Simulation summary

- a-C:H network whose H atomic fraction is 36% (represented by C96H54), one Xe atom, most stable site in a single supercell, center 2.62 Å from the nearest unperturbed host atom, shortest guest–host distance d(Xe–H) = 2.72 Å: r2SCAN+rVV10 (remark: not checked against measurements; the glass is a bond-switching model) energy of solution from the gas phase (negative if energetically favourable) -0.22 eV, ZPE correction to E_sol 0.01 eV
- cubic iridium in Fm-3m, vacancy-trapped boron, 5 iridium atoms adjacent to B, counting the energy to form the vacancy, referenced to rhombohedral α-boron: PBEsol on rescaled r2SCAN geometries (remark: not checked against measurements) dissolution energy neglecting zero-point vibrations 1.65 eV
- Al2SiO5 in the amorphous state, one H2O molecule, most stable site in a single supercell, center 1.87 Å from the nearest unperturbed host atom, shortest guest–host distance d(H–O) = 1.39 Å: r2SCAN+rVV10 (remark: not checked against measurements; a learned potential made the glass; for the intact gas, which may also react with the glass) energy of solution from the gas phase (negative if energetically favourable) -1.49 eV, ZPE correction to E_sol 0.12 eV
- NiSi in Pnma, Ga on Ni's site: PBEsol on r2SCAN geometries (remark: not checked against measurements) E_sol(Ga), μ_Ga = E_bulk(Ga), μ_Ni = E_bulk(Ni) 2.67 eV
- interstitial Ru atom in amorphous hydrogenated silicon carbonitride, a-SiCN:H, containing 21 at.% H, charge q = +2, E_F − E_VBM = E_g/2, mean of the per-cell minimum-energy sites: PBEsol on r2SCAN geometries (remark: not checked against measurements; the glass is a bond-switching model; charge or spin leaves the guest in some cells; the guest binds to a flaw of the glass in some cells; the glass settled further in some cells; this method may prefer other sites) heat of solution relative to bulk Ru 3.42 eV, solution energy referenced to the isolated Ru atom -4.35 eV
- hexagonal tantalum disilicide in P6_222, Ag-for-Si substitution: optB86b-vdW on r2SCAN geometries (remark: not checked against measurements) E_sol(Ag), μ_Ag = E_bulk(Ag), μ_Si = E_bulk(Si) 1.80 eV
- cubic nickel monoaluminide in Pm-3m, Ge-for-Ni substitution, chemical potentials bounded by the elemental phases or spontaneous vacancy formation, competing compounds not considered: RPBE on r2SCAN geometries (remark: not checked against measurements) E_sol(Ge), Ni-rich, μ_Ge = E_bulk(Ge) 2.31 eV, E_sol(Ge), Al-rich, μ_Ge = E_bulk(Ge) 1.27 eV
- Si40O70 model of amorphous SiOₓ with x = 1.75, one Ar atom, most stable site in a single supercell, center 3.17 Å from the nearest unperturbed host atom, shortest guest–host distance d(Ar–O) = 3.24 Å: PBE0-D3(BJ) on r2SCAN+rVV10 geometries (remark: not checked against measurements; the glass is a bond-switching model) energy of solution from the gas phase (negative if energetically favourable) -0.23 eV
- Sb dissolved interstitially in low-k organosilicate glass (SiCOH) with two CH3 groups for every three Si, charge q = +1, E_F − E_VBM = E_g/2, mean of the per-cell minimum-energy sites: r2SCAN+rVV10 on r2SCAN geometries (remark: not checked against measurements; the glass is a bond-switching model) heat of solution relative to bulk Sb 2.62 eV, solution energy referenced to the isolated Sb atom -0.18 eV
- cubic scandium trialuminide in Pm-3m, one S atom captured by the Sc monovacancy, 4 Al and 1 Sc around the S atom, energy to form the vacancy counted, S2 gas as the S source, removed Sc placed in a pure Sc reservoir: r²SCAN (remark: not checked against measurements) dissolution energy neglecting zero-point vibrations 2.17 eV, solution energy E_sol including zero-point energy 2.20 eV
- ZrO2 in the amorphous state, one Ne atom, most stable site in a single supercell, center 2.32 Å from the nearest unperturbed host atom, shortest guest–host distance d(Ne–O) = 2.48 Å: r2SCAN on r2SCAN+rVV10 geometries (remark: not checked against measurements; a learned potential made the glass) energy of solution from the gas phase (negative if energetically favourable) 0.38 eV
- an extra Cu atom in amorphous MgSiO3, charge -1, Fermi level at mid-gap, mean over cells' lowest sites: r2SCAN+rVV10 on r2SCAN geometries (remark: not checked against measurements; a learned potential made the glass) heat of solution relative to bulk Cu 3.19 eV, solution energy referenced to the isolated Cu atom -0.94 eV
- W in Im-3m, Cl trapped at a vacancy, Cl next to 9 W, including the vacancy's formation, Cl taken from HCl with release of H2: r²SCAN (remark: not checked against measurements) dissolution energy neglecting zero-point vibrations 5.49 eV, solution energy E_sol including zero-point energy 5.48 eV
- extra Li atom in hydrogenated amorphous silicon carbide (SiC:H) with 42% H, charge q = +1, E_F − E_VBM = E_g/2, mean of the per-cell minimum-energy sites: r2SCAN+rVV10 on r2SCAN geometries (remark: not checked against measurements; the glass is a bond-switching model; the glass settled further in some cells) heat of solution relative to bulk Li 0.00 eV, solution energy referenced to the isolated Li atom -1.62 eV
- cubic cobalt disilicide in Fm-3m, Mg-for-Si substitution: r²SCAN (remark: not checked against measurements) E_sol(Mg), μ_Mg = E_bulk(Mg), μ_Si = E_bulk(Si) 1.61 eV
- low-density amorphous form of SiO2, one Ar atom, most stable site in a single supercell, center 3.39 Å from the nearest unperturbed host atom, shortest guest–host distance d(Ar–O) = 3.40 Å: r2SCAN on r2SCAN+rVV10 geometries (remark: not checked against measurements; the glass is a bond-switching model) energy of solution from the gas phase (negative if energetically favourable) -0.08 eV